DFT results

With r²SCAN, we obtain for tetragonal BaCoRuP₂ (I4̄m2, #119) a field gradient Vzz (P) of -1.60 ×10²¹ V/m² and a field gradient's asymmetry (P) of 0.89.
Calculations on trigonal K₃Zn₂NiF₉ (P3̄m1, #164) with r²SCAN+U yield a field gradient Vzz (Zn) of -0.022 ×10²¹ V/m², a field gradient's asymmetry (Zn) of 0.43, a quadrupole coupling size (Zn) of 0.066 MHz, a highest NQR line (Zn) of 0.019 MHz, a field gradient Vzz (Ni) of 0.012 ×10²¹ V/m² and a field gradient's asymmetry (Ni) of 0.29.